First-principles data

rock-salt AgF (Fm-3m), -1.2% uniaxial strain along [001] by optB88-vdW → strain energy per atom 0.276 meV per atom, stress along the uniaxial loading direction (positive for tension) -0.502 GPa
InGa2AlO6 (R3), +2.4% biaxial strain in the (0001) plane by PBEsol → strain energy per atom 14.86 meV per atom, mean in-plane normal stress in the tension-positive convention 9.793 GPa
lanthanum disilicate (La2Si2O7) (Fd-3m), -2.4% uniaxial strain along [001] by r2SCAN+rVV10 → strain energy per atom 4.633 meV per atom, stress along the uniaxial loading direction (positive for tension) -5.443 GPa
Fe9Co7 (Pm-3m), -2.4% uniaxial strain along [110] by PBE (remark: doubtful) → strain energy per atom 5.695 meV per atom
VWN2 (Pmm2), +0.8% biaxial strain in the (001) plane by SevenNet-l3i5 (machine-learned potential) → strain energy per atom 2.319 meV per atom, mean in-plane normal stress in the tension-positive convention 4.769 GPa
B2 CoGa (Pm-3m), +1% biaxial strain in the (110) plane by SevenNet-0 (machine-learned potential) → strain energy per atom 2.104 meV per atom, mean in-plane normal stress in the tension-positive convention 2.694 GPa
FeCoNi (Imm2), -1% uniaxial strain along [010] by EAM (force field) → strain energy per atom 0.335 meV per atom, stress along the uniaxial loading direction (positive for tension) -0.699 GPa
In6Ga2Se5S3 (Pm), -2.4% biaxial strain in the (001) plane, other dimensions held by PET-OMat-S+D3(BJ) (machine-learned potential) → strain energy per atom 9.804 meV per atom, mean in-plane normal stress in the tension-positive convention -2.541 GPa
Lu2ScAlO6 (R-3), +2.25% shear strain between [1-100] and [0001] by PBEsol → strain energy per atom 1.114 meV per atom, σ_shear 1.410 GPa
Mg2Zn2S3Se (Amm2), +1% biaxial strain in the (100) plane by PET-OMat-S+D3(BJ) (machine-learned potential) → strain energy per atom 1.575 meV per atom, mean in-plane normal stress in the tension-positive convention 1.151 GPa
ZrRuSi (P-62m), -2% biaxial strain in the (0001) plane by PET-OMAD-S (machine-learned potential) → strain energy per atom 9.126 meV per atom, mean in-plane normal stress in the tension-positive convention -5.325 GPa
baddeleyite (zirconia), -3% biaxial strain in the (001) plane by PET-OMAD-S (machine-learned potential) → strain energy per atom 24.85 meV per atom, mean in-plane normal stress in the tension-positive convention -11.26 GPa